{"formula": "Al6Re", "sg": "Cmcm", "case": "r2SCAN-optimized geometry with lattice parameters b < a < c", "xc": "r2SCAN + spin-orbit coupling + Boltzmann transport with a constant mean free path", "remark": "not checked against measurements", "orbital contribution to the transverse MR ratio (3-axis avg., B·λ = 100 T·nm) [%]": 1.5, "orbital contribution to the transverse MR ratio (3-axis avg., B·λ = 1000 T·nm) [%]": 36, "orbital magnetoresistance with field parallel to current (average of three axes, B times mean free path = 100 T nm) [%]": 0.53, "orbital magnetoresistance with field parallel to current (average of three axes, B times mean free path = 1000 T nm) [%]": 12}
{"formula": "Pt2B", "sg": "P63/mmc", "case": "r2SCAN-relaxed structure", "xc": "LAK + Boltzmann transport with a constant mean free path", "remark": "not checked against measurements; the lattice has imaginary phonons at 295 K in one or more functionals", "orbital contribution to the transverse MR ratio (3-axis avg., B·λ = 100 T·nm) [%]": 0.91, "orbital contribution to the transverse MR ratio (3-axis avg., B·λ = 1000 T·nm) [%]": 27, "orbital magnetoresistance with field parallel to current (average of three axes, B times mean free path = 100 T nm) [%]": 0.36, "orbital magnetoresistance with field parallel to current (average of three axes, B times mean free path = 1000 T nm) [%]": 8.7}